FePd2Zn in P4/mmm, (110) surface, 5.9 Å film | DFT (PBEsol) | work function 4.72 eV
HfTiN in C2/m, (001) surface, 14.5 Å film | r2SCAN meta-GGA | work function 3.86 eV
(0 0 1) Zr3Au2Zn4 surface in C2/m, no. 12, slab thickness = 7.0 Å | DFT (PBEsol) | work function 4.17 eV
(1 0 0) CuIn surface in I4/m, no. 87, slab thickness = 14.1 Å | r2SCAN meta-GGA | work function 4.20 eV
(0 0 1) Sr4Ag surface in I4/m, no. 87, slab thickness = 8.1 Å | DFT (PBEsol) | work function 2.65 eV
(0 0 1) MgIn2 surface in C2/c, no. 15, slab thickness = 20.6 Å | DFT (PBEsol) | work function 3.90 eV
Sr2Pt2Al3 in C2/m, (001) surface, 12.9 Å film | HISS | work function 3.24 eV
(11-20) Ti4AlC2S surface in P-6m2, no. 187, slab thickness = 6.2 Å | DFT (PBEsol) | work function 3.59 eV